Calculated properties

Formula & Space group & System & Functional & Remark & E$_f$(off-center C_Rh) − E$_f$(this site), with any replaced atom at its bulk chemical potential [eV] \\
\hline
Rh & No. 225 & C interstitial, 108-atom host supercell & DFT (r2SCAN) & not checked against measurements & 1.31 \\